Simulation summary

La2Cu2Sn in #65 / DFT-r2SCAN / reflectance at a wavelength of 450 nm: 51 % / reflectance at a wavelength of 550 nm: 49 % / reflectance at a wavelength of 633 nm: 49 % / reflectance at a wavelength of 650 nm: 49 %
VW4Al in C2/m / DFT-r2SCAN / V 3d partial density of states at the Fermi level per eV per V atom: 0.76 / W 5d partial density of states at the Fermi level per eV per W atom: 0.34 / Al 3p partial density of states at the Fermi level per eV per Al atom: 0.12
C22H16N2O in #1 / r2SCAN+rVV10 / hole mass along an axis tilted 7° from [01−1]: 12 mₑ / hole mass along an axis tilted 9° from [011]: 34 mₑ
Sc13Ga2 in #2 / DFT-r2SCAN / average Sc Bader charge: 0.48 e / average Ga Bader charge: -2.56 e
Pb2Zn3(PO4)2(TeO3)2 in #14 / DFT-r2SCAN / cell volume per atom: 13.8 Å³/atom
UMoO5 in #15 / r2SCAN+U / electron DOS effective mass: 4.4 mₑ / effective conduction band density of states (300 K): 2.3e+20 cm⁻³ / spacing of the two lowest conduction bands in the spin channel of the CBM: 0.00 eV / energy of the opposite-spin conduction band minimum above the CBM: 0.25 eV / effective mass of holes: 0.74 mₑ / valence band DOS mass: 2.2 mₑ
Zr2W2C3 in C2/m / DFT-r2SCAN / cell volume per atom: 13.1 Å³/atom
K2Cu3RhF12 in #5 / DFT-HSE06 / magnitude of the largest Cu magnetic moment within atomic spheres: 0.84 μB / magnitude of the largest Rh magnetic moment within atomic spheres: 0.61 μB
Gd3Y13O24 in #1 / DFT-r2SCAN / B0: 147 GPa
Ti2TaB in Cmcm / DFT-r2SCAN / ħω_p: 3.16 eV / rms electron group velocity at EF: 2.55 ×10⁵ m/s / λ × ρ0: 13.4 ×10⁻¹⁶ Ω m² / ωp,min: 2.16 eV / maximum plasma frequency: 4.15 eV / resistivity × MFP along the best axis: 8.34 ×10⁻¹⁶ Ω m²
Bi2CoSnO6 in P21/c / r2SCAN+U / average Bader volume of Bi: 16.9 Å³ / average Bader volume of Co: 9.3 Å³ / average Bader volume of Sn: 9.8 Å³ / average Bader volume of O: 12.6 Å³
YbAuAs in #194 / DFT-HSE06 / theoretical energy gap: 0.00 eV
Pd3BiTe in #10 / DFT-r2SCAN / occupation n_5s per Te atom: 1.8 / centroid of the occupied Te 5s PDOS (EF = 0): -11.88 eV / occupation n_5p per Te atom: 4.1 / centroid of the occupied Te 5p PDOS (EF = 0): -3.74 eV
K2AgBr3 in #62 / r2SCAN+rVV10 / first-neighbor distance r(Ag–Br): 2.68 Å / first-neighbor distance r(K–Br): 3.23 Å
Ra2YbTaO6 in Fm-3m / DFT-HSE06 / theoretical energy gap: 4.65 eV
C12H14Cl4N4O2Pt in P-1 / r2SCAN+rVV10 / mh at 3° to [100]: 17 mₑ
Ca3NCl3 in P21/m / DFT-r2SCAN / energy above hull (E_hull): 20 meV per atom / energy of cohesion: 4.33 eV per atom / mass density: 2.55 g cm⁻³
RbZnSbBr6 in #149 / DFT-HSE06 / theoretical minimum direct band gap: 3.72 eV / bandgap calculated with spin–orbit coupling (SOC): 3.39 eV / theoretical spin-orbit-corrected direct band-gap energy: 3.39 eV
CsMgTiBr6 in C2 / r2SCAN+U+rVV10 / principal component of the electric field gradient at the cesium site: -6.55 ×10²¹ V/m² / asymmetry parameter of the electric field gradient at Cs: 0.03 / magnitude of the Cs quadrupole coupling constant: 0.543 MHz / max. NQR freq. (Cs): 0.116 MHz / principal component of the electric field gradient at the magnesium site: 0.091 ×10²¹ V/m² / asymmetry parameter of the electric field gradient at Mg: 0.94
La3Fe2Cr2CmO12 in #25 / r2SCAN+U shifted to the HSE06 gap / long-wavelength refractive index: 2.24 / electronic part of the relative permittivity (εel): 5.03 / n(589 nm): 2.31 / optical birefringence (λ → ∞): 0.049 / Δn(589 nm): 0.052 / V-number: 24
VRh2Cu in #123 / DFT-r2SCAN / resistivity–mean free path product along the worst axis: 15.1 ×10⁻¹⁶ Ω m² / degree of spin polarization of the current: 31 %
GdNiCuSi2 in I-4m2 / DFT-r2SCAN / cell volume per atom: 15.4 Å³/atom
K3Mn2O8 in R-3m / r2SCAN+U / first-neighbor distance r(Mn–O): 1.61 Å / first-neighbor distance r(K–O): 2.71 Å
BaMgRhZn2 in #123 / DFT-r2SCAN / first-neighbor distance r(Mg–Rh): 2.46 Å / first-neighbor distance r(Rh–Zn): 2.47 Å / first-neighbor distance r(Ba–Zn): 3.49 Å
C16H20Fe4MoN4O20 in #121 / r2SCAN+rVV10 / energy above hull (E_hull): 147 meV per atom / energy of cohesion: 5.00 eV per atom / mass density: 2.32 g cm⁻³
MgV4O8 in Pm / r2SCAN+U / effective DOS Nv (T = 300 K): 1e+20 cm⁻³ / energy offset ΔE to the next same-spin valence band: 0.33 eV / energy distance to the opposite-spin VBM: 2.39 eV
LaNi4Zn8 in #139 / DFT-r2SCAN / reflectance at a wavelength of 450 nm: 55 % / reflectance at a wavelength of 550 nm: 56 % / reflectance at a wavelength of 633 nm: 56 % / reflectance at a wavelength of 650 nm: 56 %
CaMgAuZn in #216 / DFT-r2SCAN / average Ca Bader charge: 1.34 e / average Mg Bader charge: 1.48 e / average Au Bader charge: -1.92 e / average Zn Bader charge: -0.91 e
Sr4GeN4 in C2/c / DFT-r2SCAN / average Sr Bader charge: 1.41 e / average Ge Bader charge: 1.79 e / average N Bader charge: -1.86 e
NaBH4 in P42/nmc / DFT-r2SCAN / electron DOS effective mass: 0.92 mₑ / effective conduction band density of states (300 K): 2.2e+19 cm⁻³ / gap to the next-higher conduction band: 0.63 eV / effective mass of holes: 2.5 mₑ / valence band DOS mass: 3.9 mₑ / effective DOS Nv (T = 300 K): 1.9e+20 cm⁻³
LaPt2In in Amm2 / DFT-r2SCAN / N(EF) including spin-orbit coupling: 0.31 per eV per atom
Na6I5Br in #12 / r2SCAN+rVV10 / energy above hull (E_hull): 7 meV per atom / energy of cohesion: 2.82 eV per atom / mass density: 3.74 g cm⁻³ / E_form (SOC): -1.507 eV per atom